Calculated properties

When N$_{2}$O/a-SiO$_{2}$ (dried surface, strained exposed Si, 1.4 free OH nm⁻²) (coverage 0.69 per nm², intact) is calculated with ωB97M-V//r²SCAN+rVV10 (remark: the same calculation in r2SCAN+rVV10 missed its lab check; one small patch, and a learned potential made the glass; the surface is metastable, as it has a lower form), the binding energy to the surface (negative if bound) is -0.37 eV.
We ran rev-vdW-DF2//r²SCAN+rVV10 on SiMe3(NHSiMe3) adsorbed on amorphous Al2O3 with 7.2 OH per nm² (coverage 0.45 per nm², intact) (remark: not checked against measurements; one small patch, and a learned potential made the glass; the surface is metastable, as it has a lower form) and found that its binding energy to the surface (negative if bound) is -0.94 eV.
We ran rev-vdW-DF2 on adsorbed BH$_{2}$F on Mo(321) (remark: this method missed its lab check) and found that its ΔE$_{ads}$ (negative for stable adsorption) is -1.99 eV and its formation energy referenced to gas-phase BH$_{3}$, HF and H$_{2}$ is -3.42 eV.
When SiMe3Cl adsorbed on bare bixbyite In2O3(111) (coverage 0.56 per nm², intact) is calculated with HSE06-D3//r²SCAN+rVV10 (remark: not checked against measurements; at best metastable, as a reacted form is lower in r2SCAN+rVV10), the binding energy to the surface (negative if bound) is -1.06 eV.
When HNEtMe adsorbed on bare monoclinic ZrO2(-111) (coverage 0.75 per nm², intact) is calculated with RPBE-D3//r²SCAN+rVV10, the binding energy to the surface (negative if bound) is -1.41 eV.
When MoOBr2 adsorbed on Mo/Si-terminated tetragonal MoSi2(110) is calculated with r²SCAN+rVV10//rev-vdW-DF2 (remark: the same calculation in rev-vdW-DF2 missed its lab check), the ΔE$_{ads}$ (negative for stable adsorption) is -4.87 eV and the E$_{f}$ (vs. Mo(s), HBr(g), H$_{2}$O(g), H$_{2}$(g)) is -4.08 eV.
When HfCl4 adsorbed on bare α-MoO3(010) (coverage 0.77 per nm², intact) is calculated with ωB97M-V//r²SCAN+rVV10 (remark: not checked against measurements), the binding energy to the surface (negative if bound) is -0.61 eV.
When atomic H adsorbed on Si(100)-(2×1), with one H on each dimer atom (coverage 0.85 per nm²) is calculated with r²SCAN+rVV10 (remark: not checked against measurements; a bond of the surface opens), the binding energy to the surface (negative if bound) is -1.31 eV and the adsorption energy E$_{ads}$, with ½ E(H$_{2}$) as the adsorbate reference is 1.03 eV.
We ran HSE06-D3//r²SCAN+rVV10 on atomic hydrogen adsorbate on unpassivated GaAs(110) (coverage 0.74 per nm²) (remark: the same calculation in r2SCAN+rVV10 missed its lab check) and found that its binding energy to the surface (negative if bound) is -1.56 eV and its adsorption energy E$_{ads}$, with ½ E(H$_{2}$) as the adsorbate reference is 0.71 eV.
When TiCpCl3 adsorbed on Si-terminated C49-TiSi2(021) (axes a < c < b) is calculated with rev-vdW-DF2 (remark: this method missed its lab check), the ΔE$_{ads}$ (negative for stable adsorption) is -0.49 eV and the E$_{f}$ (vs. Ti(s), CH$_{4}$(g), HCl(g), H$_{2}$(g)) is 0.65 eV.
When hexafluorobutadiene adsorbed on bare Ni(111) (coverage 1.20 per nm², intact) is calculated with r²SCAN+rVV10 (remark: this method missed its lab check), the binding energy to the surface (negative if bound) is -2.19 eV.
When GaMe3 adsorbed on hydroxylated rutile SnO2(110), with 4.7 terminal OH and 4.7 bridging OH per nm² (coverage 0.78 per nm², intact) is calculated with ωB97M-V//r²SCAN+rVV10 (remark: not checked against measurements; depends on the slab's thickness), the binding energy to the surface (negative if bound) is -0.86 eV.
We ran vdW-DF2 on CpH adsorbed on bare NiAl(110) (coverage 1.08 per nm², intact) (remark: the same calculation in r2SCAN+rVV10 missed its lab check) and found that its binding energy to the surface (negative if bound) is -0.39 eV.
We ran rev-vdW-DF2 on adsorbed C$_{2}$H$_{4}$ on W(110) (remark: this method missed its lab check) and found that its ΔE$_{ads}$ (negative for stable adsorption) is -1.88 eV and its energy of formation from CH$_{4}$(g) and H$_{2}$(g) is 0.48 eV.
When RuCp2 adsorbed on fluorinated bixbyite Y2O3(111), with 3.1 bridging F per nm² (coverage 0.52 per nm², intact) is calculated with rev-vdW-DF2//r²SCAN+rVV10 (remark: not checked against measurements), the binding energy to the surface (negative if bound) is -0.99 eV.
We ran rev-vdW-DF2//r²SCAN+rVV10 on EtSH adsorbed on fluorinated monoclinic HfO2(-111), with 18.3 F per nm² (coverage 0.76 per nm², intact) (remark: not checked against measurements; the surface is metastable, as it has a lower form; a bond of the surface opens) and found that its binding energy to the surface (negative if bound) is -0.77 eV.